compound & case & theory & remark & thermochemical threshold energy at 0 K [eV] \\
\hline
electron-impact ion-pair formation from gas-phase SeCl2 giving SeCl⁺ and Cl⁻ & - & r²SCAN-D4//ωB97X-D3(BJ) & not checked against measurements & 8.18 \\
gas-phase dissociative ionization e⁻ + SiMe2(OSiMe3)2 → CH3Si(O)(CH3)OSi(CH3)3⁺ (rearranged) + SiMe3 + 2 e⁻ & parent molecule: octamethyltrisiloxane & ωB97M-V//ωB97X-D3(BJ) & not checked against measurements & 11.70 \\
gas-phase dissociative electron attachment e⁻ + GaMe2(StBu) → GaMe2 + StBu⁻ & - & PBE0-D3(BJ)//ωB97X-D3(BJ) & not checked against measurements & 1.63 \\
electron-impact ion-pair formation from gas-phase CHFCl giving CHCl⁺ and F⁻ & - & PBE0-D3(BJ)//ωB97X-D3(BJ) & not checked against measurements & 10.82 \\
the gas-phase dissociative electron attachment e⁻ + (CH2SiH3)2 → SiH3CH2CH2⁻ (as loosely held pieces) + SiH3 & parent molecule: 1,4-disilabutane & CCSD(T)//ωB97X-D3(BJ) & not checked against measurements & 2.88 \\
gas-phase electron–InF2 collision process yielding the InF⁺ fragment ion, a neutral F atom and 2 free electrons & - & r²SCAN-D4//ωB97X-D3(BJ) & not checked against measurements & 12.64 \\
gas-phase EI fragmentation pathway IrI(CO)3 + e⁻ → [IrI(CO)2]⁺ + CO + 2e⁻ & - & B2GP-PLYP-D3(BJ)//ωB97X-D3(BJ) & not checked against measurements & 10.74 \\
gas-phase dissociative ionization e⁻ + ZnMe(OH) → ZnMe⁺ + OH + 2 e⁻ & - & r²SCAN-D4//ωB97X-D3(BJ) & not checked against measurements & 11.71 \\